First-principles data

In₃PAsSb (Pm), uniaxial [100] strain of -3.6% | r²SCAN | d_max from Sb to its first coordination shell: 2.810 Å | strain averaged over the two transverse directions: 1.043 %
InGa3PSb3 (Amm2), +3% biaxial strain in the (100) plane | r²SCAN | d_max from Sb to its first coordination shell: 2.876 Å | relative change in the (100) interplanar spacing: -1.416 %